Simulation summary

When the (100) surface of AgBaSF in P4/nmm (thickness t = 8.4 Å) is calculated with AM05, the valence band maximum below the vacuum level is 3.79 eV.

We ran DFT (PBEsol) on the (100) surface of CuLaO3 in P21/c (thickness t = 12.8 Å) and found that its valence band maximum below the vacuum level is 4.35 eV.

When the (11-20) surface of Al2ScYN4 in R3m (thickness t = 6.2 Å) is calculated with vdW-DF3-opt1, the valence band maximum below the vacuum level is 4.06 eV.

When a (110) film of MgGeO3 (about 8 Å thick) is calculated with DFT (r2SCAN), the valence band maximum below the vacuum level is 6.56 eV.

When the (100) surface of ordered In0.4Al0.6Sb in Imm2 (thickness t = 8.9 Å) is calculated with DFT (r2SCAN), the valence band maximum below the vacuum level is 5.01 eV.

We ran hybrid DFT (HSE06) on a (11-20) film of RbRuF6 (about 8 Å thick, with Cl for the outermost F) and found that its valence band maximum below the vacuum level is 8.63 eV.

We ran DFT (PBEsol) on the (11-20) surface of AlCoLa2O6 in R-3 (thickness t = 8.0 Å) and found that its valence band maximum below the vacuum level is 5.04 eV.

We ran DFT (PBEsol) on the (11-20) surface of InBP2 in R3m (thickness t = 7.3 Å) and found that its valence band maximum below the vacuum level is 5.10 eV.

When the (11-20) surface of Pb3MgS4 in R-3m (thickness t = 10.1 Å) is calculated with HISS, the valence band maximum below the vacuum level is 5.04 eV.

When the (101) surface of BaSr2Fe2O6 in I4/mmm (3.8 Å film) is calculated with HISS (remark: not the ground state; doubtful: this k-mesh is coarse for a metal), the valence band maximum below the vacuum level is 6.00 eV.

When the (010) surface of Ge3O4 in Pbam (thickness t = 20.9 Å) is calculated with hybrid DFT (HSE06), the valence band maximum below the vacuum level is 6.09 eV.

We ran DFT (PBEsol) on the (11-20) surface of CdK2Cs2P2 in R-3m (thickness t = 14.4 Å) and found that its valence band maximum below the vacuum level is 2.68 eV.

We ran DFT (PBEsol) on the (010) surface of BaTeI in Immm (9.7 Å film) and found that its valence band maximum below the vacuum level is 4.66 eV.

We ran DFT (r2SCAN) on the (010) surface of MnMgF4 in C2/c (thickness t = 10.8 Å) and found that its valence band maximum below the vacuum level is 6.24 eV.

When a nanosheet of As2SSe2 in R-3m (3-layer slab) is calculated with TM, the valence band maximum below the vacuum level is 5.12 eV.

We ran r2SCAN+rVV10 on the (001) surface of Ba2NiN2 in I4/mmm (18.9 Å film) and found that its valence band maximum below the vacuum level is 1.63 eV.

When a nanosheet of USbAsO6 in Cm (1-layer slab) is calculated with HLE16 (remark: doubtful), the valence band maximum below the vacuum level is 7.84 eV.

We ran r2SCAN+D3(BJ)-ATM on the (110) surface of SnZnCa in F-43m (thickness t = 7.0 Å) and found that its valence band maximum below the vacuum level is 3.91 eV.

We ran MS0 on a sheet of CaOCl and found that its valence band maximum below the vacuum level is 7.59 eV.

We ran r2SCAN-L on the (010) surface of Ca5As4P4 in C2/m (18.1 Å film) and found that its valence band maximum below the vacuum level is 3.65 eV.

When a sheet of TlCuSe in P4/nmm (2 layers) is calculated with r2SCAN+rVV10, the valence band maximum below the vacuum level is 3.16 eV.

We ran DFT (PBEsol) on the (100) surface of RbMgAgTe2 in I-4m2 (9.0 Å film) and found that its valence band maximum below the vacuum level is 4.25 eV.

When a nanosheet of SnVS4 in C2/m (1-layer slab) is calculated with HSE06+D3(BJ) (remark: doubtful), the valence band maximum below the vacuum level is 6.73 eV.

When the (010) surface of ScVO4 (scandium vanadate) in P2/c (thickness t = 5.2 Å) is calculated with hybrid DFT (HSE06), the valence band maximum below the vacuum level is 8.82 eV.

We ran hybrid DFT (HSE06) on the (010) surface of GaAl4P2Sb3 in Cm (6.2 Å film) and found that its valence band maximum below the vacuum level is 5.52 eV.

We ran r2SCAN+rVV10 on the (001) surface of GaCuOS in P21/c (thickness t = 14.7 Å) and found that its valence band maximum below the vacuum level is 5.09 eV.

When the (010) surface of Bi2ScS4Cl in C2/m (thickness t = 5.9 Å) is calculated with DFT (r2SCAN), the valence band maximum below the vacuum level is 5.77 eV.

When the (100) surface of Ga3NAsSb in Imm2 (thickness t = 5.6 Å) is calculated with hybrid DFT (HSE06), the valence band maximum below the vacuum level is 4.81 eV.

When a neutral selenium monovacancy (site 2 of 3) in a sheet of ordered HfS0.5Se1.5 (36 atoms per supercell) is calculated with HSE12, the valence band maximum below the vacuum level is 4.83 eV.

When the (100) surface of InGaAs2 in P-4m2 (10.4 Å film) is calculated with r2SCAN+D3(BJ)-ATM, the valence band maximum below the vacuum level is 5.01 eV.

We ran AM05 on the (001) surface of AuKS3 in C2/c (thickness t = 10.3 Å) and found that its valence band maximum below the vacuum level is 4.54 eV.

When a nanosheet of RhTeBr in P3m1 (3-layer slab) is calculated with HSE06+D3(BJ) (remark: doubtful), the valence band maximum below the vacuum level is 4.64 eV.